DFT results

Calculations on NH₄AlGeO₄ [Pna2₁] with HSE06 hybrid DFT yield a calculated band gap of 5.87 eV.

Calculations on BaCa₆Mg₃Sn₂Si₆O₂₄ [P3̄] (gap: G0W0) with the Bethe-Salpeter equation (on r²SCAN's bands, from G0W0's gap) yield a calculated photon energy of the first bright exciton (counted from G0W0's gap) of 5.92 eV.

Calculations on calciborite (calcium metaborate) with HSE06, on the structure from r²SCAN yield an electronic permittivity in HSE06 of 2.68.

With isotropic Eliashberg theory in r²SCAN, we obtain for ThAu2 [P6/mmm] a superconducting temperature by isotropic Eliashberg theory in r2SCAN of 0.0 K.

Calculations on Ti4B2N3 [P-3m1] with r2SCAN meta-GGA yield a bulk modulus of 282 GPa.

With r2SCAN meta-GGA, we obtain for the ErWB₄ (101̄1) surface [P6/mmm] a surface energy of 2.31 J/m².

Calculations on YRh₃O₆ [C2/m] with HSE06 hybrid DFT yield a calculated band gap of 3.34 eV.

Calculations on the InAl₂Sb₃ (116) surface [P4̄m2] with r²SCAN+rVV10 yield an ionization potential of 4.98 eV.

Calculations on Cs₂ZnSnTe₄ [C2/c] with r²SCAN+rVV10 yield a volume of 40.8 Å³ per atom.

With derived from AMSET without the carriers' screening of phonons (r²SCAN's bands fitted to HSE06's, with spin-orbit coupling), and from the phonons' Boltzmann equation (r²SCAN+rVV10), we obtain for Mg₃BiSb₅ [I2₁2₁2₁] (temperature: 300) a peak figure of merit with electrons at 900 K for the lattice scaled from 300 K of 3.07.

With r2SCAN meta-GGA, we obtain for ThOsSb₃ [Pbcm] a bulk modulus of 107 GPa.

Calculations on K2SiS4 [C2/m] with r2SCAN meta-GGA yield a net moment of 0.00 μB per atom.